compound; symmetry; functional; remark; computed E_g [eV]; measured
La8Ge10Si8O13; P-3m1; HSE06 hybrid DFT; -; 1.17; -
HgTi₂O₅; P1̄, triclinic; r2SCANh; -; 4.36; -
Ge2ON2; Amm2; HSE06 hybrid DFT; -; 4.25; -
CsKI₂; Fd3̄m, cubic; r2SCAN+rVV10; -; 4.42; -
Sr₃Ta₂O₈; I4₁/a, tetragonal; HSE06 hybrid DFT; -; 5.75; -
TlNbO₃; R3m, rhombohedral; G0W0 with spin-orbit coupling; -; 2.62; -
MgAlIrS4; Imma; HSE06 hybrid DFT; -; 2.46; -
Ni3GeO8; R-3m; HSE06 hybrid DFT; -; 2.68; -
Ag₂ZnSnTe₄; I4̄, tetragonal; HSE06 hybrid DFT; -; 0.90; -
alpha-AlF₃; -; HSE06 hybrid DFT; -; 10.52; band gap = 11.0 eV (approximate value)
CdAlGe₃Si₃AsS; R3m, rhombohedral; HSE06 hybrid DFT; -; 1.12; -
KPdF₅; P2₁2₁2₁, orthorhombic; HSE06 hybrid DFT; -; 3.63; -
NF₃; P3̄, trigonal; HSE06 hybrid DFT; -; 9.01; -
Sr₂PrY₂As₄Br; R3̄m, rhombohedral; HSE06 hybrid DFT; 4f levels left out; 0.24; -
MgGa₂Te₂; I4₁/amd, tetragonal; HSE06 hybrid DFT; -; 0.34; -
BeNH; Pmn2₁, orthorhombic; r2SCAN+rVV10; -; 4.19; -